{"compound": "BaSrZnAl", "space_group": "R3m", "method": "r²SCAN+rVV10", "volume [Å³ per atom]": 37.4}
{"compound": "KTlPbO₂", "space_group": "C2/m", "method": "r²SCAN+rVV10", "volume [Å³ per atom]": 22.9}
{"compound": "GaSb₀.₆₂₂As₀.₃₇₈", "space_group": "F4̄3m", "system": "disordered solid solution", "method": "r²SCAN+rVV10", "volume [Å³ per atom]": 26.1}
{"compound": "Pd₇Se₄", "space_group": "P2₁2₁2", "method": "DFT (r2SCAN)", "volume [Å³ per atom]": 17.6}
{"compound": "LaCuRhSi₂", "space_group": "I4/mmm", "system": "disordered solid solution", "method": "DFT (r2SCAN)", "volume [Å³ per atom]": 17.4}
{"compound": "Ba₅Nb₂.₅Ta₁.₅O₁₅", "space_group": "P3̄m1", "system": "disordered solid solution", "method": "DFT (r2SCAN)", "volume [Å³ per atom]": 14.4}
{"compound": "1T-HfS2", "space_group": "P-3m1", "method": "r²SCAN+rVV10", "volume [Å³ per atom]": 22.4}
{"compound": "ZrRu₃C", "space_group": "Pm3̄m", "method": "DFT (r2SCAN)", "volume [Å³ per atom]": 13.5}